- a free-standing (100) film of 8 cation layers cut from tetragonal (P42/nmc) Hf0.5Zr0.5O2, indexed on a 3.6 × 3.6 × 5.2 Å cell, Hf and Zr in alternate planes, with 3 × (O replaced by NH) on each face per 37 Å² cell: r²SCAN on r²SCAN+rVV10 geometries (remark: not checked against measurements; the bare film is only metastable; it may have no barrier to the lower form; only metastable) surface functionalization energy per O replaced by NH (from the bare film, reactant NH3, byproduct H2O, negative if downhill) 0.914 eV